DFT-PBEsol predicts that GaBP2 [P3m1] ((0001) plane strained biaxially by +1%) has a transverse wave speed cT in a polycrystalline solid of 4.602 km/s and a θD from the mean sound velocity of 602.4 K.